Within DFT-r2SCAN, W incorporated on the vanadium sublattice (W_V) in VCoSi (space group P6_3mc) (1/12 substitution) is found to have a ΔE_sub of 0.91 eV.
Within MACE-MPA-0 (machine-learned potential), Sc substituting for Hg in zinc-blende HgSe (space group F-43m) (1 in 16) is found to have a ΔE_sub of -2.54 eV.
Within DFT-HSE06, Fe incorporated on the Ir sublattice (Fe_Ir) in Ir2Co3 (space group I4/mmm) (1/10 substitution) (remark: doubtful: it includes the strain energy of another functional's geometry) is found to have a ΔE_sub of -1.03 eV.
Te incorporated on the S sublattice (Te_S) in indium(II) sulfide (InS) (space group Pnnm) (1/16 substitution) was studied in DFT-r2SCAN, where its ΔE_sub equals 0.92 eV.